Computed values

According to PET-OMAD-S (machine-learned potential), Y2Se3 (P21/m, monoclinic) (remark: without LO-TO splitting) has a maximum zone-center phonon frequency (no LO-TO splitting) of 227 cm⁻¹. According to HSE06, Ni3Zn3Ge (R-3m) (remark: without LO-TO splitting) has a maximum zone-center phonon frequency (no LO-TO splitting) of 282 cm⁻¹. According to PBEsol, LiNbO2 (P63/mmc, hexagonal) (biaxially strained by +2% in the (10-10) plane) (remark: without LO-TO splitting) has a maximum zone-center phonon frequency (no LO-TO splitting) of 688 cm⁻¹. According to r2SCAN, ordered Sn0.8Ge0.2Te (R-3m, rhombohedral) (remark: without LO-TO splitting) has a maximum zone-center phonon frequency (no LO-TO splitting) of 142 cm⁻¹. According to r2SCAN, ordered Mg0.5Cd0.5Se (P-4m2, tetragonal) (remark: without LO-TO splitting) has a maximum zone-center phonon frequency (no LO-TO splitting) of 314 cm⁻¹. According to r2SCAN, AgAlS2 (P-4m2, tetragonal) (at 0.5 gigapascals) (remark: without LO-TO splitting) has a maximum zone-center phonon frequency (no LO-TO splitting) of 472 cm⁻¹. According to r2SCAN+D4, KCl2 (I4/mmm, tetragonal) (remark: without LO-TO splitting) has a maximum zone-center phonon frequency (no LO-TO splitting) of 374 cm⁻¹. At the PBEsol level, TiMnRhSi (F-43m, cubic) (remark: without LO-TO splitting) shows a maximum zone-center phonon frequency (no LO-TO splitting) of 310 cm⁻¹. At the PET-MAD-S 1.6+D3(BJ) (machine-learned potential) level, LaAsS2 (Cm, monoclinic) (remark: without LO-TO splitting) shows a maximum zone-center phonon frequency (no LO-TO splitting) of 364 cm⁻¹. According to r2SCAN, K2Na2TiTe4 (C222, orthorhombic) (biaxially strained by -1% in the (100) plane) (remark: without LO-TO splitting) has a maximum zone-center phonon frequency (no LO-TO splitting) of 290 cm⁻¹. At the PBEsol level, LuAu4 (I4/mmm, tetragonal) (in the LaAu4 lattice) (remark: without LO-TO splitting) shows a maximum zone-center phonon frequency (no LO-TO splitting) of 168 cm⁻¹. According to WC, LiAlC (F-43m, cubic) (remark: without LO-TO splitting) has a maximum zone-center phonon frequency (no LO-TO splitting) of 591 cm⁻¹. At the HSE03 level, Sc6SiGeC2 (Fm-3m, cubic) (remark: without LO-TO splitting) shows a maximum zone-center phonon frequency (no LO-TO splitting) of 587 cm⁻¹. At the BEEF-vdW level, HfSe (P-6m2) (on the lattice of TiSe) (remark: without LO-TO splitting) shows a maximum zone-center phonon frequency (no LO-TO splitting) of 272 cm⁻¹. According to MEAM (force field), MnCoNi4 (Pmm2) (at 20 GPa) (remark: without LO-TO splitting) has a maximum zone-center phonon frequency (no LO-TO splitting) of 367 cm⁻¹. At the r2SCAN level, In3AlAs2Sb2 (P3m1, trigonal) (uniaxial strain ∥ [0001]: -1%) (remark: without LO-TO splitting) shows a maximum zone-center phonon frequency (no LO-TO splitting) of 341 cm⁻¹. According to PBEsol, NbIrAgPt (Pmmm) (remark: without LO-TO splitting) has a maximum zone-center phonon frequency (no LO-TO splitting) of 203 cm⁻¹. According to PBEsol, Ga3AlN2P2 (P3m1, trigonal) (remark: without LO-TO splitting) has a maximum zone-center phonon frequency (no LO-TO splitting) of 666 cm⁻¹. At the r2SCAN level, AuSn2 (Pnnm, orthorhombic) (remark: without LO-TO splitting) shows a maximum zone-center phonon frequency (no LO-TO splitting) of 167 cm⁻¹. At the r2SCAN level, B2Al5As4Sb3 (R3m, rhombohedral) (remark: without LO-TO splitting) shows a maximum zone-center phonon frequency (no LO-TO splitting) of 576 cm⁻¹. At the HISS level, Ca4Pt (Pm-3m, cubic) (in the Ca4Ni lattice) (remark: without LO-TO splitting) shows a maximum zone-center phonon frequency (no LO-TO splitting) of 224 cm⁻¹. According to HSE06, TaCu2In (Fm-3m, cubic) (in the TaOs2In lattice) (remark: without LO-TO splitting) has a maximum zone-center phonon frequency (no LO-TO splitting) of 167 cm⁻¹. According to PET-OMat-S (machine-learned potential), Al4BAs3Sb2 (R3m, rhombohedral) (at 1 gigapascals) (remark: without LO-TO splitting) has a maximum zone-center phonon frequency (no LO-TO splitting) of 601 cm⁻¹. According to SevenNet-0 (machine-learned potential), L12 ZrAl3 (Pm-3m) (at 3 GPa) (remark: without LO-TO splitting) has a maximum zone-center phonon frequency (no LO-TO splitting) of 284 cm⁻¹. According to HISS, La2PtTe (R-3m, rhombohedral) (remark: without LO-TO splitting) has a maximum zone-center phonon frequency (no LO-TO splitting) of 145 cm⁻¹. At the r2SCAN level, Sn2Ge2S3Se (Cm) (+1% biaxial strain in the (001) plane) (remark: doubtful: it relaxed to a cell whose proportions differ from the given one's by over 8%; without LO-TO splitting) shows a maximum zone-center phonon frequency (no LO-TO splitting) of 255 cm⁻¹. According to PBEsol, Al3BN2P2 (P-4m2, tetragonal) (biaxially strained by +0.8% in the (001) plane) (remark: without LO-TO splitting) has a maximum zone-center phonon frequency (no LO-TO splitting) of 708 cm⁻¹. According to r2SCAN, Ag3Tl2BiO6 (C2/m) (+1.6% biaxial strain in the (100) plane, other dimensions held) (remark: without LO-TO splitting) has a maximum zone-center phonon frequency (no LO-TO splitting) of 506 cm⁻¹. According to PET-OMat-S (machine-learned potential), Zr3TaC2N2 (R-3m, rhombohedral) (biaxially strained by -3% in the (0001) plane) (remark: without LO-TO splitting) has a maximum zone-center phonon frequency (no LO-TO splitting) of 659 cm⁻¹. At the r2SCAN level, Ba2LiAuAs2 (P-6m2, hexagonal) (remark: without LO-TO splitting) shows a maximum zone-center phonon frequency (no LO-TO splitting) of 340 cm⁻¹. At the PBEsol level, CuBC4N4 (P-43m) (remark: without LO-TO splitting) shows a maximum zone-center phonon frequency (no LO-TO splitting) of 2266 cm⁻¹. According to PBEsol, SrIrGe3 (I4mm, tetragonal) (remark: without LO-TO splitting) has a maximum zone-center phonon frequency (no LO-TO splitting) of 243 cm⁻¹.